First-principles data

Ag7Pt (Fm-3m) | HSEsol | density of states within about 0.2 eV of the Fermi level 0.190 states/eV per atom
MoN (P6_3/mmc), -2.4% biaxial strain in the (10-10) plane | rev-vdW-DF2 | density of states within about 0.2 eV of the Fermi level 0.383 states/eV per atom
ZrNi2Si2 (I4/mmm), -0.75% biaxial strain in the (110) plane | PBEsol | density of states within about 0.2 eV of the Fermi level 0.578 states/eV per atom | energy relative to the unstrained cell 1.555 meV/atom | mean in-plane stress, positive in tension -2.562 GPa
ordered Zr0.25Ti0.75Zn (P4mm) | HISS | density of states within about 0.2 eV of the Fermi level 0.646 states/eV per atom
TaRh (P2_1/m) | r²SCAN+SOC | density of states within about 0.2 eV of the Fermi level 0.626 states/eV per atom | mean Fermi velocity 4.684 10⁵ m/s
ordered Sn0.25Ge0.75 (P-4m2) | HSE06 | density of states within about 0.2 eV of the Fermi level 0.015 states/eV per atom
Ga4AlN4As (I-4m2) | r²SCAN+SOC | density of states within about 0.2 eV of the Fermi level 0.072 states/eV per atom
ordered Hf0.5Ti1.5MoPt (I4mm), +1.2% biaxial strain in the (110) plane | r2SCAN | density of states within about 0.2 eV of the Fermi level 0.613 states/eV per atom | energy relative to the unstrained cell 3.597 meV/atom | mean in-plane stress, positive in tension 3.072 GPa